Computed values

## clean W(110) surface, tetrakis(dimethylamido)hafnium adsorbed on a full inhibitor layer of FC6H4NH2 (bound by FC6H4NH2 → C6H5NF* + ½ H2; 2.7 per nm²), less one molecule per cell,, 1.48 nm² supercell
transition-state theory on rev-vdW-DF2//r2SCAN+rVV10 results
remark: not checked against measurements; with estimated vibrations
lg(k_des/s⁻¹), molecular desorption, T = 150 °C: 12.3

## clean Ru(0001) surface, reaction CoCp2 → Co(C5H5)* + C5H5* (CoCp2 = bis(cyclopentadienyl)cobalt) at a full inhibitor layer of butanethiol (bound by BuSH → C4H9S* + ½ H2; 5.7 per nm²), less one molecule per cell,, 1.57 nm² slab cell, gas phase at 10 Pa
transition-state theory on optB88-vdW//r2SCAN+rVV10 results
remark: not checked against measurements; an upper limit; from a constrained structure, not a true saddle; the final products' energy is unknown; the true top may be higher; with estimated vibrations
log10 of the net turnover frequency in s⁻¹ at 150 °C, neglecting competing reactions: -14.7
log10 of the net turnover frequency in s⁻¹ at 250 °C, neglecting competing reactions: -12.2
log10 of the net turnover frequency in s⁻¹ at 350 °C, neglecting competing reactions: -10.4